{"compound": "La4Te3", "space_group": "R-3m, #166", "method": "HSE12s", "calculated band gap [eV]": 0.0}
{"compound": "SrTiO3", "space_group": "Amm2", "system": "on the lattice of BaTiO3", "method": "AM05", "hole effective mass (harmonic mean over directions) [m_0]": 1.311}
{"compound": "fluorite-type PbO2", "method": "RPA@r2SCAN", "total energy with respect to the rutile-type structure [meV per atom]": 101.8}
{"compound": "Cs2HI", "space_group": "P4/mbm, #127", "method": "DFT (PBEsol)", "lowest optical phonon frequency at Γ (imaginary shown as negative) [cm⁻¹]": -25.36}
{"compound": "TaSe5", "space_group": "Cmcm, #63", "system": "(100) plane strained biaxially by -1%", "method": "HSE06+D3(BJ)", "calculated band gap [eV]": 0.0}
{"compound": "MnCu3Zn4", "space_group": "P4/mmm, #123", "system": "+1.5% (100) biaxial strain, out-of-plane dimension fixed", "method": "r2SCAN meta-GGA", "electronic DOS in a window of about ±0.2 eV centered on the Fermi energy [states/eV per atom]": 0.303, "electron spin polarization in an energy window around EF [%]": -12.12, "largest single-site spin moment (m_max) [μ_B]": 3.816}
{"compound": "C6Al2Cl10N2S4", "space_group": "P-1, #2", "method": "HISS", "calculated minimum direct band gap [eV]": 1.677, "hole effective mass (harmonic mean over directions) [m_0]": 3.978}
{"compound": "W6PtRh", "space_group": "P4/mmm, #123", "system": "under 1.5 GPa", "method": "r2SCAN meta-GGA", "a-axis lattice constant [Å]": 3.955, "c [Å]": 7.910, "theoretical density [g/cm3]": 18.80, "average nearest-neighbor distance [Å]": 2.790, "minimum distance from Pt to its nearest neighbors [Å]": 2.797, "longest Pt bond length in the first coordination shell [Å]": 2.806}